DFT results

When the Pt-doped (101̄2)[12̄10] symmetric tilt GB in hcp Ru (one solute atom per 0.69 nm²) is calculated with r2SCAN (remark: not checked against measurements), the free-surface segregation energy from a substitutional site in bulk Ru (negative if bound) (solute at its most stable site on either fracture surface) is -0.80 eV.